Simulation summary

1. clean anatase TiO₂(101) surface, surface Ti atom (bonded to 5 O, and to F of the adsorbate; 0.6 Å below the adsorbate-free surface's top heavy atom) beside reacted ClF3 (split into ClF2 (on O) and F (on Ti)), adsorption density 0.86 nm⁻²: r2SCAN ΔSCF on r2SCAN+rVV10 geometries (remark: its lab check passed, but had no case like this; other products may be lower; less sure, as electrons probably drifted into a level that the hole pulls down; less sure for a transition metal in a compound) Ti 2p3/2 CLS relative to the substrate component 0.33 eV, relaxation contribution to the Ti 2p3/2 chemical shift with respect to the substrate peak 0.16 eV